Computed values

Compound, Space group, Theory, Result
Ag1 Au1 Ga1 Pd1, I-4m2, PBEsol, mean density of states in a window of roughly ±0.2 eV centred on EF 0.379 states/eV per atom; mean carrier speed at the Fermi energy 7.974 10⁵ m/s
As6 Ga7 N1, R3, evGW0@PBEsol, computed Eg^dir 1.040 eV